DFT results

With CHGNet 0.3.0 (machine-learned potential), we obtain for Ir₄Cu₃ (space group R3, no. 146) (external pressure of 10 GPa) a lowest optical phonon at the zone centre (negative if imaginary) of 41.14 cm⁻¹.
With r2SCAN meta-GGA, we obtain for Zr₅Zn (space group P6̄2m, no. 189) a lowest optical phonon at the zone centre (negative if imaginary) of 70.72 cm⁻¹.
With r2SCAN meta-GGA, we obtain for ordered Cd₀.₂₅Zn₀.₇₅Se₀.₇₅Te₀.₂₅ (space group Cm, no. 8) (uniaxial strain ε = -3% along [001]) a lowest optical phonon at the zone centre (negative if imaginary) of 32.42 cm⁻¹.
Calculations on BiSb₃S₄Te₂ (space group Cm, no. 8) (uniaxial strain ε = -1% along [010]) with rVV10 yield a lowest optical phonon at the zone centre (negative if imaginary) of 34.14 cm⁻¹.
Calculations on LuAl2N3 (space group Imm2) with PET-OMat-S+D3(BJ) (machine-learned potential) yield a lowest optical phonon at the zone centre (negative if imaginary) of 175.0 cm⁻¹.
Calculations on CsLuGaF₇ (space group Amm2, no. 38) with r2SCAN meta-GGA yield a lowest optical phonon at the zone centre (negative if imaginary) of -58.00 cm⁻¹, a mean electronic relative permittivity of 2.362 and a long-wavelength refractive index (mean over directions) of 1.537.
With MACE-MPA-0 (machine-learned potential), we obtain for Ta₃Cu₂ (space group I4/mmm, no. 139) (external pressure of 4 GPa) a lowest optical phonon at the zone centre (negative if imaginary) of 83.75 cm⁻¹.
With rVV10, we obtain for SrBi₂O₄ (space group C2/m, no. 12) (+1.5% biaxial strain parallel to (100)) a lowest optical phonon at the zone centre (negative if imaginary) of 37.01 cm⁻¹.
Calculations on HfMnCoGe (space group F4̄3m, no. 216) with PET-OMat-S (machine-learned potential) yield a lowest optical phonon at the zone centre (negative if imaginary) of 182.6 cm⁻¹.
With DFT (PBEsol), we obtain for CsPSSe₂ (space group Immm, no. 71) (uniaxial strain ε = +1.6% along [100]) a lowest optical phonon at the zone centre (negative if imaginary) of 27.55 cm⁻¹.
In experiments on SnO2 (P42/mnm), the electronic permittivity is 4.1 (approximate value) and the refractive index is 2 (at 589 nm). With r2SCAN meta-GGA, we obtain for SnO₂ (space group C2/m, no. 12) a lowest optical phonon at the zone centre (negative if imaginary) of 93.17 cm⁻¹, a mean electronic relative permittivity of 3.782 and a long-wavelength refractive index (mean over directions) of 1.945.
Calculations on V₂MoO₈ (space group Cmm2, no. 35) (uniaxial strain ε = +1% along [001]) with DFT (PBEsol) yield a lowest optical phonon at the zone centre (negative if imaginary) of -117.4 cm⁻¹.
Calculations on MgLaCu2Ge2 (space group P-3m1) with DFT (PBEsol) yield a lowest optical phonon at the zone centre (negative if imaginary) of 93.26 cm⁻¹, a resistivity from phonons at 300 K (in the basal plane) of 22.78 μΩ cm, a resistivity from phonons at 300 K (along c) of 21.94 μΩ cm, an electron-phonon coupling constant λ of 0.365 and an electrons' mean free path at 300 K of 7.794 nm.
Calculations on LaNiCuGa (space group R3m, no. 160) with HSE03 yield a lowest optical phonon at the zone centre (negative if imaginary) of 84.53 cm⁻¹.
Calculations on FeCo₄Pd (space group P3m1, no. 156) (with the lattice vectors of FeCo₄Ni) with DFT (PBEsol) yield a lowest optical phonon at the zone centre (negative if imaginary) of 76.31 cm⁻¹.
In experiments on MgSiO3 (enstatite, Pbca), the thermal conductivity is 4.5 W/(m K) (298 K, average of literature measurements, mostly 20-35 C). With r2SCAN meta-GGA, we obtain for MgSiO₃ (space group C2/m, no. 12) a lowest optical phonon at the zone centre (negative if imaginary) of 154.4 cm⁻¹, a mean lattice thermal conductivity at 300 K of 28.88 W/(m K) and a mean lattice thermal conductivity at 300 K with a single isotope of each element of 29.54 W/(m K).